DFT results

With DFT-PBE, we obtain for Al3La2O9Y (No. 123) ((001) biaxial strain, ε = +1.5%) (remark: doubtful) a direction-averaged hole mass m_h (harmonic mean) of 0.935 m_e.